Q: What does HSE06 (relaxed in HSE06) give for interstitial oxygen in amorphous indium gallium zinc oxide (In:Ga:Zn = 2:3:1) (at a site where it rests at charge 0 as a peroxide ion, with O bonded to Ga at 1.95 Å, In at 2.11 Å, and O bonded to Ga at 2.09 Å, In at 2.17 Å, In at 2.27 Å, Fermi level at the conduction band minimum, against ½O2) (remark: a learned potential made the glass; not checked against measurements, and a related check on crystals missed; one site in one model)?
A: The E^f (q = 0) is 0.90 eV and the E^f (q = -2) is -1.50 eV.

Task: estimate the transition-state theory on optB88-vdW//r²SCAN+rVV10 result for the reaction N-H* + HfI4 → N-HfI3* + HI on amorphous Si₃N₄ with surface densities of 4.3 NH₂ and 4.3 NH per nm² (1.16 nm² supercell, gas pressure 10 Pa) (remark: r2SCAN+rVV10 missed its lab check on sticking probabilities; includes a surface proton's move; its edge-sharing tetrahedra may be unusually reactive; one patch of a glass that a learned potential made; other bonds change too; the adsorbed by-product has given its proton to another atom; the slab has a lower form).
Answer: log10 of the net turnover frequency in s⁻¹ at 150 °C, neglecting competing reactions 0.7, log10 of the net turnover frequency in s⁻¹ at 250 °C, neglecting competing reactions 2.8, log10 of the net turnover frequency in s⁻¹ at 350 °C, neglecting competing reactions 3.7 and log10 of the net turnover frequency in s⁻¹ at 450 °C, neglecting competing reactions 3.9

Q: What does LAK ΔSCF on r²SCAN geometries give for an In atom (with a share of the trapped electrons; neighbours O at 2.20, 2.21 and 2.22 Å; nearest metal In at 2.81 Å; 2.24 Å from the defect) at an O vacancy (charge 0; the missing O was bonded to 3 In and 1 Ga; nearest metals In at 2.0 Å, Ga at 2.0 Å, In at 2.2 Å, In at 2.5 Å and Zn at 3.5 Å) in low-density non-crystalline InGaZnO₄ (mass density 4.75 g/cm³) (remark: not checked against measurements; a learned potential made the glass)?
A: The ΔBE(In 3d) relative to the In mean in the defect-free film is 0.28 eV.

Task: estimate the r²SCAN+rVV10 result for anatase-type TiO₂ containing 1 oxygen vacancy and 1 Ti-site Sr for every 12 formula units (most stable configuration found, fully relaxed cell, P1 symmetry) (remark: not checked against measurements; the anatase cell is partly reconstructed).
Answer: ⟨Ti–X⟩ bond length 1.920 Å, shortest bond distance involving titanium 1.743 Å, effective co-ordination number of titanium 5.3, maximum deviation of titanium from its ideal crystallographic position 0.90 Å, ⟨Sr–X⟩ bond length 2.478 Å and shortest bond distance involving strontium 2.290 Å

Task: estimate the r²SCAN+rVV10 result for a slab model of the orthorhombic Pca21 HfO₂ (111) surface (free-standing, 5 cation layers) (polarization along c, fluorine substituted for oxygen 2:1 on both surfaces, 1 O replaced per surface per 45 Å² cell) (remark: not checked against measurements).
Answer: mean d(M–O_4c) at the P⁺ surface 2.17 Å and mean Bader charge q_B of μ_4-O at the surface on the positive side of the polarization -1.34 e

Q: What does HSE give for interstitial H next to interstitial H in wurtzite AlN (P63mc) (charge -1, spin 1/2, about C3v symmetry, nucleus: H with 3 Al at 1.75 to 1.76 Å, part of the defect, 2.22 Å from the atom with the most spin) (remark: this charge is never the stable one)?
A: The isotropic component of the ¹H hyperfine tensor is 5.46 MHz, the axial component b of the ¹H hyperfine tensor (with A∥ = a + 2b) is 3.95 MHz, the integrated spin magnetization in the atom's Voronoi volume is 0.001 electrons and the spin-up minus spin-down s occupation in the atom's PAW sphere is 0.001 electrons.

Task: estimate the r²SCAN ΔSCF on r²SCAN+rVV10 geometries result for an N atom (in C11H24N3Zr, which has no bond to the surface; bonded to 2 C and Zr; one of 2 alike) of reacted ZrCp(NMe2)3 (turned into C11H24N3Zr (with H from the slab, with no bond to the surface)) on Ru(0001), with a full layer of H in fcc hollows (coverage 0.99 per nm²) (remark: not checked against measurements; other products may be lower; the hole is probably overscreened in this small cell; a charge-transfer final state, so the main line may lie higher).
Answer: N 1s binding energy plus the adsorbate-free surface's work function, minus the 1s binding energy of N bonded to 2 C and Zr in gas-phase ZrCp(NMe2)3 1.68 eV and final-state (screening) part of the N 1s shift (relative to N bonded to 2 C and Zr in gaseous ZrCp(NMe2)3, after adding the adsorbate-free surface's work function) -1.23 eV

Task: estimate the GGA-PBEsol result for Er-doped polar orthorhombic HfO₂ (Pca2₁) with Er on 6.25% of cation sites and charge-compensating vacancies on 1.56% of O sites (biaxially strained (0%) (111) film, one Hf₃₀Er₂O₆₃ special quasi-random supercell, monodomain state, direction 1 the long axis and direction 3 the polar axis, with P measured from fluorite) (remark: not checked against measurements).
Answer: effective piezoelectric coefficient d33,f of a clamped film along the film normal -1.62 pm/V